## ZB indium phosphide, point defect Gd_In
DD-RSH-CAM results
nearest-neighbor Gd-P distance (charge state 0): 2.67 Å
Gd dopant offset from the lattice site at q = 0: 0.15 Å